Computed values

| compound | symmetry | theory | remark | E_mix (ref. GaAl3N4 and BAl3N4, both Pm) [meV per atom] |
|---|---|---|---|---|
| GaBAl6N8 | No. 6 | PBEsol | doubtful: the cell and its end members may not have kept one structure | 19.05 |